Simulation summary

1. Na₃Bi₂VSe₆ (space group C2/m): HSE06 hybrid DFT theoretical minimum direct energy gap 1.46 eV, theoretical electronic band gap E_g with SOC included 1.33 eV
2. PrRu₂Al₁₀ (space group Cmcm): r2SCAN meta-GGA 5d-projected local density of states at the Fermi level per eV per praseodymium atom 0.38, 4d-projected local density of states at the Fermi level per eV per ruthenium atom 0.26, 3p-projected local density of states at the Fermi level per eV per aluminum atom 0.14